First-principles data

compound	symmetry	case	method	remark	result
reaction Al(iPr-amd)(C2H5)* → Al(C2H5)* + iPr-amd* on Al/Cu-terminated η2-CuAl(001) (axes b < c < a)	-	iPr-amd: N,N'-diisopropylacetamidinate	rev-vdW-DF2	a much lower path may exist	Al-N distance in the transition state (breaking bond) 2.71 Å; magnitude of the transition state's imaginary frequency (rigid slab) 45 cm-1; net Bader charge on the adsorbate in the transition state -0.42 e; zero-point correction to the forward barrier 0.00 eV
cubic Y2O3	Ia-3, No. 206	N_O–H_i pair, charge 0, C1 symmetry, local vibrational mode: the 3rd highest of 3, a bend or wag of H across its bond to N	RPBE at r2SCAN's lattice	-	harmonic wavenumber 699 cm-1
wurtzite GaN	-	In_Ga–Mg_Ga pair, charge 0, spin 1/2, about C1 symmetry, nucleus: Mg with 4 N at 2.03 to 2.05 Å, part of the defect, 2.05 Å from the atom with the most spin	PBEsol on HSE06 geometries	may not be the lowest state of this charge; the cell is far too small for this state; not a gapped ground state in this method; sensitive to the k-mesh	quadrupole coupling eQVzz/h of ²⁵Mg 2.07 MHz; net spin on the atom (in its Voronoi cell) 0.002 electrons
Si-Ge hydrolysis step in acidic wet etching of SiGe (modeled by the SiH3-GeH3 cluster) with aqueous H3O⁺	-	3 further explicit waters, etchant at 1 mol/L, direct path with no adduct	PBE0-D3(BJ)/SMD//B3LYP-D4	this method missed its lab check; the change with temperature is unreliable; probably too high, as the hydronium must stay beside the bond; ωB97M-V's barriers for Ge and SiGe are far above those from measured etch rates	log10 of the Eyring rate per bond in s⁻¹ (80 °C, 1 mol/L of etchant) -11.6; log10 of the Eyring rate per bond in s⁻¹ (160 °C, 1 mol/L of etchant) -8.8
reaction C2H2* → 2 CH* on Al-terminated θ-CuAl2(001) precovered with 5.5 N per nm²	-	1.46 nm² cell	r2SCAN+rVV10//rev-vdW-DF2	the same calculation in rev-vdW-DF2 missed its lab check on clean surfaces' barriers; the barrier may be too high, as the path starts above the reactants' lowest state; the surface itself rearranges; the layer rearranges into a higher form than its reference, and a lower one may exist; any barrier to entering the layer is left out	energy of the transition state relative to the gas-phase reactant -1.38 eV
HfO2 on Si(001)	-	O atom (bonded to 1 H at 0.96 Å and 2 Hf at 2.11 to 2.19 Å; bonded to the added H; 2.3 Å into the amorphous HfO2 from the interface) at an O vacancy with added 2 H (charge +2; 1.4 Å into the amorphous HfO2 from the interface) in a stack	HSE06 ΔSCF	atoms' shifts narrowly missed their lab check; one small model of the interface; the passivant doesn't stay bonded at the defect	core-level O 1s binding-energy shift (relative to the mean line inside the amorphous HfO2 without the defect) 2.04 eV
clean rutile GeO2 (110) surface	-	ordered monolayer of the phosphonic acid C10H6F17O3P (R-PO(OH)2 → RPO3H* + H*, R = 1H,1H,2H,2H-perfluorodecyl, H* on a surface anion)	r2SCAN+rVV10 on rev-vdW-DF2 geometries	this kind of calculation missed its lab check; sensitive to the slab's thickness; at one density or more, a proton has passed between the heads, so the equation gives their average form; at one density or more, protons moved, so the layer isn't quite the equation's product	packing density with the lowest energy per molecule (out of 2.24, 2.8 and 3.74) 2.24 molecules/nm²
bilayer of GaSe-type Ga2SSe (Se-Ga-Ga-S from the bottom) on GaS in AbbA BccB stacking	-	sites lettered from the bottom, anions in capitals, strained to a common lattice	optB86b-vdW	not checked against measurements; sensitive to the choice of valence shells	interlayer spacing between the facing atomic planes 3.216 Å
iron cluster containing 4 atoms, supported on copper(111)	-	lowest flat-lying form	r2SCAN+rVV10	-	shortest Fe-Fe distance within the cluster 2.34 Å; shortest distance to a surface Cu atom 2.42 Å; net Bader charge on the cluster 0.82 e; net Hirshfeld spin moment on the cluster 13.0 μB; adhesion energy against the free cluster frozen in this shape (positive if bound) 7.72 eV
amorphous ternary oxide containing indium and zinc in a mole ratio of 1 to 2	-	Zn atom (bonded to 4 O; 3.69 Å from the defect) at an O vacancy holding two H (charge +2; as one H on metal and a hydroxyl; the missing O was bonded to 1 In and 3 Zn; nearest metals Zn at 1.9 Å, Zn at 2.0 Å, In at 2.2 Å, Zn at 2.2 Å and Zn at 2.8 Å)	HSE06 on r2SCAN geometries	such values missed their lab check; a learned potential made the glass	quadrupole coupling C_Q of ⁶⁷Zn 10.4 MHz
fluorinated anatase TiO2(101), with 5.2 terminal F and 5.2 bridging F per nm², after adsorbing 0.9 HF per nm²	-	1.16 nm² cell	r2SCAN+rVV10	-	mean Bader charge (added F bonded to 1 H) -0.74 e; mean F-H bond length (added F bonded to 1 H) 0.928 Å
first transition state in the aqueous cleavage of the Si-N bond of Si(OH)3-N(SiH3)2 (a cluster model of silicon nitride) by H2O2 (keeping its O-O bond)	-	3 further explicit waters, etchant at 1 mol/L, associative path; at this point: Si-O forms and H transfer	ωB97M-V/SMD//B3LYP-D4	-	Si-N Wiberg bond order (bond to the leaving group) 0.68; intrinsic atomic orbital charge on the central Si 1.83 e; intrinsic atomic orbital charge on the leaving N -1.34 e; Si-O Wiberg bond order (forming bond) 0.35
H adatom on Mo(321) precovered with 3.0 (CH3)3CN per nm²	-	1.67 nm² cell	rev-vdW-DF2	this method missed its lab check on clean surfaces; the layer has a lower arrangement that the search missed; the search may have missed a lower arrangement of the layer	formation energy (against H2(g)) -0.86 eV
amorphous In-Ga-Zn oxide (In:Ga:Zn = 1:2:1)	-	O atom (bonded to 1 In, 1 Ga and 1 Zn at 1.85 to 2.06 Å), defect-free, quenched sample 8	HSE06 on r2SCAN geometries	such values missed their lab check; a learned potential made the glass	quadrupole coupling C_Q of ¹⁷O 4.71 MHz
α-cristobalite SiO2(101) with 4.9 single silanols per nm²	-	band of the skeletal bend at CH bonded to two C and Ru (mixed with the antisymmetric Ru-C stretch of CH bonded to two C and Ru; the lower in wavenumber of 2 such; 2 modes per cell) at the reacting site before the step O-Ru(C5H5)* + HCOOH → O-Ru(O2CH)* + CpH (earlier: RuCp2 binds at O-H and loses Cp as CpH), 1.6 nm² cell	r2SCAN+rVV10	not checked against measurements	infrared intensity (per cell, field normal to the surface) 1.5 km/mol
reaction W((CH3)3CN)2(N(CH3)2)2(g) + 12 O2(g) → W(s) + 12 CO2(g) + 15 H2(g) + 2 N2(g)	-	-	ωB97M(2) with measured sublimation enthalpies	the same calculation in ωB97M-V missed its lab check	reaction enthalpy at 298 K -45.41 eV